First-principles data

monoclinic cobalt nickel germanide CoNi7Ge4 (Pm, no. 6)
functional: r²SCAN
density of states N(E) averaged over approximately EF ± 0.4 eV: 0.471 states/eV per atom

A15 V3Al, Sn at the Al position (Sn_Al), substitution level 1/8
functional: rMS-RPBEl
remark: doubtful: it includes the strain energy of another functional's geometry
substitutional energy: -0.09 eV

Zr-Fe-Cu compound Zr3Fe2Cu, film, in (110) orientation,, ca. 9 Å thick, outermost copper exchanged for silver
functional: HSE06
workfunction: 4.13 eV

monoclinic lithium tin bromide LiSnBr3 (P21/m, no. 11), (010) facet, film thickness 6.5 Å
functional: r²SCAN
mean NN distance: 2.550 Å
z_max − z_min of the slab's atomic positions: 4.320 Å
shortest interatomic distance: 2.409 Å

FeIr4Co3 (I4/mmm)
functional: HSE06
density of states N(E) averaged over approximately EF ± 0.4 eV: 0.551 states/eV per atom
spin polarization around the Fermi energy: 12.73 %
largest atomic spin magnetic moment: 3.541 μ_B

tetragonal Ir-Ni-Pd compound Ir4Ni4Pd (I4/mmm, no. 139)
functional: PET-OMat-S (machine-learned potential)
C44: 136.8 GPa
maximum zone-centre vibrational frequency of the computational cell: 230.0 cm-1
alloy formation enthalpy from the I4/mmm parent compounds Ir4Ni5 and Ir4Pd5: 38.49 meV per atom
Poisson's ratio (Voigt–Reuss–Hill average): 0.302
longitudinal wave velocity of the polycrystalline aggregate: 4.997 km s⁻¹
polycrystalline transverse sound velocity: 2.661 km s⁻¹

cubic Ni2SiO4 (Fd-3m, no. 227), F at the O position (F_O), substitution level 1/16
functional: HISS
computed electronic gap between occupied and empty levels: 2.585 eV
cell spin magnetic moment: 15 μ_B
largest atomic spin magnetic moment: 1.777 μ_B

V3Fe4Ga (Pmmm)
functional: PBEsol
longitudinal wave velocity of the polycrystalline aggregate: 6.685 km s⁻¹
polycrystalline transverse sound velocity: 3.360 km s⁻¹
Debye temperature ΘD from the average sound velocity: 499.2 K